First-principles data

Q: What does r2SCAN+U+rVV10 give for the Cu(NO3)2(110) surface (#92)?
A: The specific surface energy is 0.12 J/m^2.